PBEsol gives BaPbTe2 (space group R3m) an incompressibility of 37 GPa.

PET-OMAD-S (machine-learned potential) predicts that hexagonal TaMoRu₃Pt₃ (space group P6̄m2, #187) has an incompressibility of 292 GPa.

PBEsol predicts that tetragonal In₄NP₂As (space group P4̄m2, #115) has an incompressibility of 74 GPa.

PBEsol gives MoInO4 (space group I41md) an incompressibility of 198 GPa.

MACE-MPA-0 (machine-learned potential) gives VWCo2Sb2 (space group P-4m2) an incompressibility of 153 GPa.

MACE-MPA-0 (machine-learned potential) gives tetragonal Ba₂PdAgC (space group P4/mmm, #123) an incompressibility of 41 GPa.

r2SCAN predicts that tetragonal MgBeSi₂P₄ (space group I4̄, #82) has an incompressibility of 89 GPa.

r2SCAN gives orthorhombic Ba₂Pt₃Ga (space group Pmm2, #25) an incompressibility of 71 GPa.

SevenNet-0+D3(BJ) (machine-learned potential) gives trigonal Ti₃TeO₅ (space group P31m, #157) an incompressibility of 41 GPa.

SevenNet-0 (machine-learned potential) gives cubic Sc₆TaSbO₂ (space group Fm3̄m, #225) an incompressibility of 141 GPa.

LDA gives Bi4P2Se3 (space group P-3m1) an incompressibility of 55 GPa.

MACE-MPA-0 (machine-learned potential) gives orthorhombic LaAuOS (space group Cmme, #67) an incompressibility of 75 GPa.

GFN1-xTB (tight binding) gives tetragonal HfTi₃C₂N₂ (space group P4/mmm, #123) an incompressibility of 225 GPa.

PET-OMAD-S (machine-learned potential) predicts that monoclinic CaY₃Pt₄Cd₂ (space group C2, #5) has an incompressibility of 101 GPa.

EAM (force field) gives monoclinic AgAl₅ (space group P2/m, #10) an incompressibility of 91 GPa.

PBEsol+D3(BJ) gives In2Ga2S3Se (space group P3m1) an incompressibility of 39 GPa.